DFT results

Ba₂CaSrTaNbO₉ (#156) by N12 (remark: doubtful: it includes the strain energy of another functional's geometry) -> energy of mixing from Ba3SrTaNbO9 and Ca3SrTaNbO9 in the P3m1 structure 18.33 meV/atom
TaWMoSi6 (Fmm2) by r2SCAN+SOC -> energy of formation -0.37 eV per atom